Computed values

HSE06@PBE predicts that Ga1 H1 Si1 Sr1 (P3m1, #156) ((0001) biaxial strain, ε = +2.4%) has a computed band-gap energy of 0.71 eV.
PBE0@PBE gives CdSe (Cmc21) a computed band-gap energy of 2.12 eV. As measured, CdSe (hexagonal (α)) has a band gap of 1.7 eV (direct).
AM05 predicts that B1 Ga1 P1 Sb1 (P3m1, #156) has a computed band-gap energy of 0.71 eV.
GW (G0W0 from PBEsol) predicts that rock-salt SrSe (Fm-3m) (+0.75% uniaxial strain along [001]) has a computed band-gap energy of 3.43 eV. Experiment gives unstrained SrSe (NaCl structure, Fm-3m) a band gap of 3.81 eV (2 K, indirect, X-Gamma).
optB88-vdW gives Cu2 Pt1 (P$\bar{3}$m1, #164) a computed band-gap energy of 0.00 eV.
GGA-PBEsol predicts that rhombohedral Sb (R-3m) (-0.75% biaxial strain in the (10-10) plane) has a computed band-gap energy of 0.00 eV. Measurements on unstrained Sb (amorphous) find a band gap of 0.1 eV.
PBE0@PBE predicts that scheelite-type NaO$_4$Re has a computed band-gap energy of 5.98 eV.
DFT-LDA predicts that Sc2AlN3 (P-3m1) has a computed band-gap energy of 0.27 eV.
GGA-PBE gives N4 Sb1 Ta1 Zr2 (P$\bar{6}$m2, #187) a computed band-gap energy of 0.00 eV.
HSE06@PBE predicts that Ge1 Pt1 Zr1 (F$\bar{4}$3m, #216) (-3% strain along the [110] axis, no transverse cell relaxation) has a computed band-gap energy of 1.28 eV.
GGA-PBEsol predicts that hexagonal hafnium diboride has a computed band-gap energy of 0.00 eV. When it is measured, the band gap is 0 eV (a metal, no gap).
MS2 gives Mg1 Se2 Zn1 (P3m1, #156) ((0001) biaxial strain, ε = -1%) a computed band-gap energy of 2.14 eV.